First-principles data

NaAlS2 (space group P43212) by r²SCAN => cell volume per atom 22.2 Å³ per atom
TiAg₃KS₄ (space group P4̄3m, #215) by r2SCAN+rVV10 => cell volume per atom 25.5 Å³ per atom
ReNiY₂O₆ (space group P2₁/c, #14) by r²SCAN => cell volume per atom 11.5 Å³ per atom
V₂CP MAX phase by GGA-PBE => cell volume per atom 11.1 Å³ per atom
Pt2SeI2 (space group I-4m2) by optB86b-vdW => cell volume per atom 28.1 Å³ per atom
Cs₃NiO₆ (space group P1̄, #2) by r2SCAN+U => cell volume per atom 22.8 Å³ per atom
Mn₃BC (space group Cmcm, #63) by r²SCAN => cell volume per atom 9.6 Å³ per atom
Ta₂CuS₆ (space group C2/m, #12) by rev-vdW-DF2 => cell volume per atom 19.3 Å³ per atom